Calculated properties

Calculations on Mg17Co3O20 (I4/m, tetragonal) with HSE06 yield a max. atomic moment of 2.62 μB, a saturation magnetisation μ_0M_s of 0.00 T and an energetic preference for ferromagnetism over the lowest-lying alternative ordering of -8 meV per magnetic atom.
With r2SCAN, we obtain for W6Re8Os (P42/mnm, tetragonal) a total magnetic moment per atom of 0.00 μB per atom.
Calculations on the (100) surface of RhSbS (P213) (slab: large) with the study of adsorption in HSE06 (starting from r2SCAN+rVV10's structures) yield an energy of adsorption of CO from the Heyd–Scuseria–Ernzerhof (HSE06) functional of -1.63 eV.
With r2SCAN, we obtain for a CaY2Ir2GeSi2(010) slab (Cmcm, orthorhombic) an E_vac − E_F of 2.95 eV.
Calculations on CaSiTe3 (R-3, rhombohedral) with r2SCAN+rVV10 yield an average volume per atom of 32.0 Å^3/atom.
With r2SCAN, we obtain for Sr2Y2Cu5Al (R3m) an average volume per atom of 23.9 Å^3/atom.
Calculations on the (102) surface of K2TaVN4 (Pbca) with r2SCAN yield an IP of 2.98 eV.
Calculations on Sc10Zr5Ru10Ag9Si (I4) with PBEsol yield a mass per unit volume of 8.14 g/cm^3, a formation energy with respect to competing phases of 53 meV per atom and a density of states at the Fermi level of 0.36 per eV per atom.
With HSE06, we obtain for Ga4Te3S (R3m) a calculated VBM–CBM gap of 0.86 eV.
With r2SCAN, we obtain for an Y2GaRhW2O12(103) slab (P21, monoclinic) (on: cation) an E_ad of H2O on a metal(loid) cation of -1.61 eV, an E_ad of NH3 on a metal(loid) cation of -2.01 eV and a ΔΔE_ads(H2O − NH3) at a metal/metalloid ion site of 0.40 eV.
With r2SCAN+U, we obtain for CrAsO3 (Pnma) a mass per unit volume of 5.50 g/cm^3 and a formation energy with respect to competing phases of 139 meV per atom.
With HSE06, we obtain for Mg2ScAlO5 (R3m, rhombohedral) a calculated VBM–CBM gap of 5.71 eV.